Calculated properties

a C vacancy near the interface of SiO2 on the polar faces of 4H-SiC, 6.4 Å into the 4H-SiC from interface 1, the Si face, (0001), of 4H-SiC against SiO2, at a site bonded to 4 Si by HSE06 (remark: one site in one model; this method missed its lab check; includes rebonding) → optical transition level for charge 0 → -1 above E_V of 4H-SiC 3.26 eV, Franck-Condon shift in the final state of the 0 → -1 charge transition 0.56 eV, optical transition level for charge -1 → 0 above E_V of 4H-SiC 1.98 eV, Franck-Condon shift in the final state of the -1 → 0 charge transition 0.72 eV, configuration coordinate displacement ΔQ for the 0/-1 transition 2.2 amu^½ Å